DFT results

Ta3NbO10 (space group Cm) by PBE0+D3(BJ)-ATM (remark: doubtful: it includes the strain energy of another functional's geometry) -> energy of mixing from Ta2O5 and Nb2O5 in the Cmmm structure -0.278 meV/atom
TaNb3O10 (space group Cm) by optB86b-vdW (remark: doubtful: it includes the strain energy of another functional's geometry) -> energy of mixing from Ta2O5 and Nb2O5 in the Cmmm structure -0.320 meV/atom